Formula	Symmetry	Case	Theory	Ionization energy [eV]
monoclinic CrRbI3(001) slab	C2/c, no. 15	terminated by I over Cr, from the bulk band edges	HSE06	6.5